Calculations on the etch step (*O)SiF3 + H(g) → *O• + SiHF3(g) (H• breaking the last Si-O back bond, from the Si side; once the site has reacted with 1 HF) on fluorine-terminated (0001) surface of α-quartz SiO2 (9.7 F atoms per nm²) (1.44 nm² surface cell) with RPBE//r²SCAN+rVV10 (remark: r2SCAN+rVV10 missed its lab check on barriers; a lower path may exist; semilocal DFT tends to lower or remove radicals' barriers) yield an E(TS) − E(adsorbed reactants) of 1.86 eV, an E_TS (relative to separated reactants) of 1.89 eV, an energy barrier for the back reaction from the adsorbed product complex of 0.72 eV and an overall reaction barrier, taken as the greatest climb from any state to a later one on the energy profile including desorption of 1.89 eV.
Calculations on the etch step (*N)SiF3 + HF(g) → *NH + SiF4(g) (HF breaking the last Si-N back bond; once the site has reacted with 2 HF; the site also has a dative bond) on β-Si3N4 (0001) slab with 6.0 surface NH2 and 6.0 surface NH per square nanometer (1.50 nm² surface cell) with ωB97M-V//r²SCAN+rVV10 with a CCSD(T) cluster correction (remark: r2SCAN+rVV10 missed its lab check on barriers; a higher saddle may lie on the way; other bonds change too; the reference surface relaxed to a lower form; the saddle covers only a later part of the step) yield a forward activation barrier starting from the adsorbed reactant of 1.04 eV, an E_TS relative to the separated reactants of 0.38 eV and an effective barrier including desorption, defined as the largest rise from any state to a later state of 1.04 eV.
Calculations on the reaction O-H* + O-WF5* → (O)2WF4* + HF (later ligand exchange; following O-H* + WF6 → O-WF5* + HF; the grafted W is bonded to two O of the surface) on hydroxylated HfO2(-111) of the monoclinic phase, with 2.3 terminal and 2.3 bridging OH groups per nm² (1.31 nm² supercell) with RPBE//r²SCAN+rVV10 (remark: r2SCAN+rVV10 missed its lab check on barriers) yield a barrier height ΔE‡ of 1.22 eV, a back-reaction barrier from the surface-bound products of 0.16 eV and an overall barrier for reaction and desorption, taken as the largest uphill energy difference from any earlier to any later state of 1.35 eV.
With rev-vdW-DF2//r²SCAN+rVV10, we obtain for the reaction NH3(g) + C2H5* → NH2* + C2H6(g) (exchange with a surface group; the molecule's H atom bonds to the surface group's C atom, and the rest of the molecule stays on the surface) at a surface In atom on otherwise clean InN(11-20) (a neighbouring N bears H, 1.40 nm² cell) (remark: not checked against measurements; the barrier may be largely the molecule's release from another site) a surface reaction barrier from the adsorbed reactant, E_act of 1.71 eV, a TS energy vs. separated reactants of 0.21 eV and a reverse barrier height with respect to the products in their adsorbed state of 0.42 eV.